Calculated properties

an O vacancy in amorphous Ga-Zn oxide (Ga:Zn = 5:1) was studied in HISS (remark: a learned potential made the glass; not checked against measurements), where its standard deviation over samples of the barrier to long-range migration out of the deepest site, charge state +2 equals 0.29 eV.
Si on N's site in InAl7N8 (Cm) (an ordered alloy, on the 2a site with 4 Al neighbours at a mean 1.94 Å) was studied in r²SCAN with HSE06 band edges (remark: a further charge may be stable; this method missed its lab check), where its upper limit of the stable charge-state range equals 5 e and its lowest stable net charge equals -1 e.
Within r2SCAN, a free-standing 1.41 nm thick (10-10) film of Ru (P63/mmc) (12 atomic layers, both faces Ru-terminated and cut 0.78 Å above the next layer) (remark: magnetic here, unlike the bulk, perhaps spuriously; functionals differ widely on its moments) is found to have a g(E_F), electronic density of states per atom at the Fermi level of 1.03 states/(eV atom).
Within DD-PBE0 on HSE06 geometries, an Os-on-Ga substitution in indium gallium zinc oxide (No. 10) (Ga and Zn ordered in rows, charge +3, spin 1, about Cs symmetry, nucleus: O with 1 Ga at 1.93 Å, 1 Os at 2.06 Å and 2 Zn at 2.10 Å, 2.06 Å from the atom with the most spin) (remark: the sign means little, as η is near 1) is found to have a quadrupolar coupling constant χ of oxygen-17 of 2.58 MHz.
A C atom (in C6H15O3Si; bonded to 2 H, O and C; one of 3 alike) of reacted Si(OEt)4 (split into C6H15O3Si (on Al and Ru) and C2H5O (on Al and Ru)) on bare RuAl(110) (coverage 1.00 per nm²) was studied in r²SCAN ΔSCF on r²SCAN+rVV10 geometries (remark: not checked against measurements; other products may be lower), where its core-level C 1s binding-energy shift (relative to C bonded to 2 H, O and C in gaseous Si(OEt)4, after adding the adsorbate-free surface's work function) equals -0.58 eV, its initial-state part of the C 1s shift (relative to C bonded to 2 H, O and C in gaseous Si(OEt)4, after adding the adsorbate-free surface's work function) equals 1.54 eV and its final-state (screening) part of the C 1s shift (relative to C bonded to 2 H, O and C in gaseous Si(OEt)4, after adding the adsorbate-free surface's work function) equals -2.12 eV.
Within rev-vdW-DF2, the band of the antisymmetric deformation of CH3 bonded to O (4 modes per cell) at the reacting site after the step O-H* + Si(nPr)(OMe)3 → O-Si(nPr)(OMe)2* + MeOH on OH-terminated amorphous SiO2 (4.1 OH nm⁻²) (slab model with a cell area of 1.5 nm²) (remark: such values missed their lab check in r2SCAN+rVV10; one small patch, and a learned potential made the glass; the product may have lower forms) is found to have an intensity-weighted ⟨ν̃_harm⟩ of 1448 cm⁻¹.
Within scalar-relativistic r²SCAN, a neutral Mn atom interacting with a neutral Tl atom in vacuum (lowest-energy electronic solution found) is found to have an E(next) − E(lowest) for the electron configurations found at R = 1.6 Å of 0.58 eV, an E(next) − E(lowest) for the electron configurations found at R = 1.8 Å of 0.60 eV, an E(next) − E(lowest) for the electron configurations found at R = 2 Å of 0.40 eV, an E(next) − E(lowest) for the electron configurations found at R = 2.2 Å of 0.07 eV, an E(next) − E(lowest) for the electron configurations found at R = 2.4 Å of 0.49 eV and an E(next) − E(lowest) for the electron configurations found at R = 2.6 Å of 0.44 eV.
the Cl adatom on Pd(111) (1.7 Cl/nm², most stable site) was studied in rev-vdW-DF2, where its maximum host-atom displacement Δr_max equals 0.06 angstrom and its host-lattice strain energy equals 0.06 eV.
polar orthorhombic (Pca21) Hf0.25Zr0.75O2 with Ca on 3.12% of the cation sites and compensating vacancies on 1.56% of the O sites (stress-free, Zr24Hf7CaO63 SQS supercell, one configuration) was studied in PBEsol (remark: not checked against measurements), where its mean optical dielectric constant equals 5.35.
Within scalar-relativistic r²SCAN, an isolated pair of neutral La and Hf atoms (lowest electronic state found, relative to the separate atoms) (remark: not checked against measurements) is found to have an interaction energy at a separation of 0.9 Å of 472.8 eV and an interaction energy at a separation of 1 Å of 298.2 eV.
Within r²SCAN on HSE06 geometries, interstitial Hf in monoclinic HfO2 (P21/c) (charge +1, spin 1/2, about C1 symmetry) is found to have a sum of Hf atomic spin populations of 0.71 electrons and a sum of O atomic spin populations of 0.29 electrons.
One impact of a neutral 5 eV H atom on Si(100)-(2×1) with F-saturated dimers (1 F on each dimer Si) (incident along the normal, on a line that passes 1.31 Å from Si 2.5 Å below the top and 0.63 Å from Si 3.9 Å below the top, slab at 0 K, depths below the host's highest atom, negative above it) was studied in r²SCAN molecular dynamics (remark: one trajectory, not a mean), where its increase in potential energy at t = 0.3 fs equals -0.01 eV, its increase in potential energy at t = 2.3 fs equals 0.00 eV, its increase in potential energy at t = 4.4 fs equals 0.04 eV, its increase in potential energy at t = 6.4 fs equals 0.04 eV, its increase in potential energy at t = 8.5 fs equals -0.05 eV and its increase in potential energy at t = 10.5 fs equals -0.18 eV.
Within ωB97M-V//r²SCAN+rVV10, the reaction [C4H8O]* + Mo(CO)6 → [C4H8O]Mo(CO)5* + CO at a full inhibitor layer of butanal (bound by butanal → C4H8O*; 0.9 per nm²) on amorphous Si3N4 with 4.3 NH2 and 4.3 NH per 100 Å² of surface (1.16 nm² periodic slab model) (remark: not checked against measurements; its edge-sharing tetrahedra may be unusually reactive; one patch of a glass that a learned potential made; the separated products may be too high; the slab has a lower form) is found to have a reaction energy from the separated reactants to the separated products of 1.43 eV.
CHCHCH adsorbed on Si-terminated CoSi2(111) was studied in optB88-vdW//rev-vdW-DF2 (remark: the same calculation in rev-vdW-DF2 missed its lab check), where its formation energy ΔE_f with respect to gaseous CH4 and H2 equals 3.22 eV.
Within binary-encounter-Bethe (BEB) theory on Hartree-Fock orbitals with an ωB97M-V threshold, gaseous GeCl(OH)3 (name: chlorotrihydroxygermane) (remark: not checked against measurements) is found to have an ionization rate constant K_iz for Maxwellian electrons at T_e = 2 eV of 9.9e-17 m³/s, an ionization rate constant K_iz for Maxwellian electrons at T_e = 3 eV of 1.1e-15 m³/s, an ionization rate constant K_iz for Maxwellian electrons at T_e = 5 eV of 9.5e-15 m³/s and an ionization rate constant K_iz for Maxwellian electrons at T_e = 10 eV of 5.9e-14 m³/s.
Within PBE0-D3(BJ)//ωB97X-D3(BJ), the gas-phase oxidative addition Ir(acac)(CO) + N2H4 → Ir(acac)(NH2)2(CO) (acac: acetylacetonate) (remark: the same calculation in ωB97M-V missed its lab check on transition metals' reaction enthalpies) is found to have an enthalpy change of the reaction at 298 K of -212.1 kJ mol⁻¹.